First-principles data

| Compound | Space group | Case | Theory | Remark | Result |
|---|---|---|---|---|---|
| La2Ru2GeSi | P4mm | at 8 GPa | PET-OMAD-S (machine-learned potential) | - | lowest q = 0 optical phonon frequency ν_opt (minus sign if imaginary) 88.97 cm-1 |
| Nb2TaSi6 | C222 | - | MACE-MPA-0 (machine-learned potential) | - | E_f -0.54 eV/atom |
| Sr6As3ICl2 | C2/m | - | TM | - | E_f -1.69 eV/atom |
| B2NP | Pmn21 | - | PBEsol on HSE06 bands + SOC | - | electron mobility averaged over all directions at 300 K 238.6 cm²/Vs; directionally averaged hole mobility at 300 K 716.4 cm²/Vs |
| CsRbPb2I6 | Pmn21 | - | PBEsol | - | electron band mass 0.48 m_e |
| ScLi2BS4 | I-4 | - | rSCAN | doubtful: it includes the strain energy of another functional's geometry | E_f -1.32 eV/atom |
| Li2RbSb | R-3m | - | MACE-MPA-0+D3(BJ) (machine-learned potential) | - | c44 7.75 GPa; polycrystalline Poisson's ratio ν (Hill average) 0.224 |
| Au2RhLu | P4/mmm | - | PBEsol | - | DOS within ~0.2 eV of EF 0.140 states/eV per atom; modulus of rigidity (Hill average) 59.74 GPa; E_Hill 159.8 GPa; c11 236.5 GPa; c12 112.4 GPa; c13 138.3 GPa |
| RbSi | P3m1 | - | rev-vdW-DF2 | - | DOS within ~0.2 eV of EF 0.394 states/eV per atom |
| LiSnAs | R-3m | -3% biaxial strain in the (10-10) plane, other dimensions held | SOGGA | without LO-TO splitting | top zone-centre optical mode 376 cm-1 |
| NbSnBa2O6 | Fm-3m | - | MACE-MPA-0 (machine-learned potential) | without LO-TO splitting | top zone-centre optical mode 408 cm-1 |
| GaYSi2 | P4/mmm | - | MACE-MPA-0 (machine-learned potential) | - | c44 42.85 GPa; polycrystalline Poisson's ratio ν (Hill average) 0.335; polycrystalline longitudinal sound velocity 5.154 km s⁻¹; polycrystalline transverse sound velocity 2.565 km s⁻¹; θD from elastic constants 324.1 K |
| InPdNi2 | P4/mmm | - | PBEsol | - | bulk modulus B 174 GPa |
| ZrPtAl | P63/mmc | - | LDA | - | DOS within ~0.2 eV of EF 0.619 states/eV per atom |
| Cu6Mg2B | Fm-3m | - | LDA | - | average volume per atom 12.0 Å³/atom |
| Si2GeC | P-4m2 | - | r²SCAN | doubtful: the cell and its end members may not have kept one structure | alloy formation enthalpy from the F-43m parent compounds SiC and SiGe 453.5 meV atom⁻¹ |
| antiperovskite Mg3NSb | - | at 2 GPa | optB88-vdW | - | average volume per atom 16.6 Å³/atom |
| CsHF | C2/m | at 3 GPa | r²SCAN | - | average volume per atom 19.3 Å³/atom |
| Mg2Y2CuAu3 | I4mm | - | TM | - | average volume per atom 19.5 Å³/atom |
| ordered Hf0.75Ti0.25Se2 | P1 | - | r²SCAN | - | harmonic mean of the directional hole effective masses 0.337 m_e; highest Gamma-point phonon wavenumber of the calculated cell 254.2 cm-1; alloy formation enthalpy from the P21/c parent compounds HfSe2 and TiSe2 9.112 meV atom⁻¹ |
| CaCl4 | P-1 | - | PBEsol | - | static εr 10.3 |
| Al5N3As2 | Cm | - | PBEsol | - | lowest q = 0 optical phonon frequency ν_opt (minus sign if imaginary) 81.90 cm-1 |
| half-Heusler TiCoSb | F-43m | - | r²SCAN | - | average volume per atom 16.7 Å³/atom |
| K3H2F | P-3m1 | - | rSCAN | - | calculated band gap 3.94 eV |